## clean (0001) surface of ruthenium, tetrakis(dimethylamido)titanium adsorbed on a full inhibitor layer of bis(dimethylamino)dimethylsilane (bound by SiMe2(NMe2)2 → SiC6H17N2* + ½ H2; 1.9 per nm²), 1.57 nm² cell
rev-vdW-DF2//r2SCAN+rVV10 results
remark: not checked against measurements
ΔE_ads for the molecularly adsorbed state (negative = stable): -0.54 eV

## clean (111) surface of copper, RuO4 adsorbed on a full inhibitor layer of 1-hexyne (bound by BuCCH → C6H9* + ½ H2; 6.1 per nm²), less one molecule per cell,, 1.48 nm² cell
rev-vdW-DF2//r2SCAN+rVV10 results
remark: not checked against measurements; the inhibitors move aside, over an unknown barrier
ΔE_ads for the molecularly adsorbed state (negative = stable): -2.69 eV

## bare TiN(100), HfCl4 adsorbed on a full inhibitor layer of pyridine (bound by pyridine → C5H4N* + ½ H2; 4.5 per nm²), less one molecule per cell,, 1.78 nm² cell
rev-vdW-DF2//r2SCAN+rVV10 results
remark: not checked against measurements
ΔE_ads for the molecularly adsorbed state (negative = stable): -0.74 eV

## a-HfO2 with an OH site density of 6.7 sites/nm², (cyclopentadienyl)tris(dimethylamido)hafnium adsorbed on a full inhibitor layer of bis(dimethylamino)dimethylsilane (bound by SiMe2(NMe2)2 + H* → SiC4H12N* + C2H7N; 1.7 per nm²), less one molecule per cell,, 1.19 nm² cell
rev-vdW-DF2//r2SCAN+rVV10 results
remark: not checked against measurements; one patch of a glass that a learned potential made
ΔE_ads for the molecularly adsorbed state (negative = stable): -1.25 eV

## methylated amorphous SiO2 (a model of SiOCH), with 2.8 Si-CH3 and 1.4 OH per nm², dichlorodimethylsilane adsorbed, 1.45 nm² cell
HSE06-D3(BJ)//r2SCAN+rVV10 results
remark: not checked against measurements; one patch of a glass that a learned potential made; the slab may have a lower form
ΔE_ads for the molecularly adsorbed state (negative = stable): -0.71 eV

## bare amorphous Al2O3 substrate, aniline adsorbed, 1.11 nm² cell
rev-vdW-DF2//r2SCAN+rVV10 results
remark: this method missed its lab check on desorption; one patch of a glass that a learned potential made
ΔE_ads for the molecularly adsorbed state (negative = stable): -1.62 eV

## bare C54-TiSi2(001) slab, tricarbonyl(trimethylenemethane)ruthenium adsorbed on a full inhibitor layer of pyridine (bound by pyridine → C5H4N* + H*; 3.8 per nm²), 1.57 nm² cell
rev-vdW-DF2//r2SCAN+rVV10 results
remark: not checked against measurements; the slab has a lower form
ΔE_ads for the molecularly adsorbed state (negative = stable): -0.58 eV

## a-Si3N4 with 4.3 NH2/nm² and 4.3 NH/nm², RuO4 adsorbed on a full inhibitor layer of butyltrihydroxysilane (bound by Si(nBu)(OH)3 + NH2* → SiC4H11O3* + NH3; 3.4 per nm²), 1.16 nm² cell
rev-vdW-DF2//r2SCAN+rVV10 results
remark: not checked against measurements; one patch of a glass that a learned potential made; the slab has a lower form
ΔE_ads for the molecularly adsorbed state (negative = stable): -0.32 eV

## clean (110) surface of molybdenum, Mo(CO)6 adsorbed on a full inhibitor layer of butylamine (bound by BuNH2 → C4H10N* + ½ H2; 5.9 per nm²), less one molecule per cell,, 1.54 nm² cell
r2SCAN+rVV10 results
remark: not checked against measurements; it binds more strongly between the inhibitors; its electronic state is in doubt
ΔE_ads for the molecularly adsorbed state (negative = stable): -0.53 eV

## amorphous MoO3 with 4.1 OH per nm² (a model of molybdenum's native oxide), MoCl5 adsorbed on a full inhibitor layer of ethanol (bound by EtOH + OH* → C2H5O* + H2O; 3.4 per nm²), less one molecule per cell,, 1.46 nm² cell
r2SCAN+rVV10 results
remark: not checked against measurements; one patch of a glass that a learned potential made
ΔE_ads for the molecularly adsorbed state (negative = stable): -1.62 eV

## clean (110) surface of tungsten, pentakis(dimethylamido)tantalum adsorbed on a full inhibitor layer of butanethiol (bound by BuSH → C4H9* + S* + ½ H2; 2.7 per nm²), 1.48 nm² cell
optB88-vdW//r2SCAN+rVV10 results
remark: not checked against measurements
ΔE_ads for the molecularly adsorbed state (negative = stable): -1.16 eV

## dimerized Si(100)-(2×1) slab bearing one OH per dimer along one side of the row and one H per dimer along the other, Mo(CO)6 adsorbed, 1.18 nm² cell
HSE06-D3(BJ)//r2SCAN+rVV10 results
remark: not checked against measurements
ΔE_ads for the molecularly adsorbed state (negative = stable): -0.57 eV

## hydroxylated m-ZrO2(-111) with 4.5 bridging OH/nm², MoO2Cl2 adsorbed on a full inhibitor layer of butylphosphonic acid (bound by BuPO3H2 + OH* → PC4H10O3* + H2O; 4.5 per nm²), 1.33 nm² cell
r2SCAN+rVV10 results
remark: not checked against measurements; the reference layer relaxed to a lower form
ΔE_ads for the molecularly adsorbed state (negative = stable): -0.52 eV

## clean (111) surface of platinum, bis(cyclopentadienyl)dimethylhafnium adsorbed, 1.07 nm² cell
optB88-vdW//r2SCAN+rVV10 results
remark: not checked against measurements; a lower, reacted state exists; its electronic state is in doubt
ΔE_ads for the molecularly adsorbed state (negative = stable): -1.69 eV